Calculated properties

Mo(110)-(2×1) with 0.5 ML of O in threefold hollow sites, Cl atom (bonded to W, and to 2 Mo of the surface) of intact adsorbed WCl5, adsorbate coverage of 0.89 per nm² | r2SCAN on r2SCAN+rVV10 geometries (remark: partly dissociated, with a bond stretched by over 18%; at best metastable, as a reacted form is lower) | Bader charge of Cl (ground state) -0.58 e
OH-terminated α-cristobalite SiO2(101) bearing 4.9 single Si–OH groups per square nanometer, Cl atom (in Cl3HW; bonded to W; Cl-W 2.27 Å) of the adsorbed product of the step O-WCl4* + AlHMe2 → O-WHCl3* + AlMe2Cl (earlier: WCl5 binds at O-H and loses Cl as HCl), adsorbate coverage of 0.61 per nm² | r2SCAN on r2SCAN+rVV10 geometries (remark: the product may have lower forms; less sure, as electrons probably drifted into a level that the hole pulls down) | Bader charge of Cl (with the core hole, counting its charge) 0.12 e | adsorbate's gain of Bader electrons with the core hole (which overstates the charge transfer) 0.22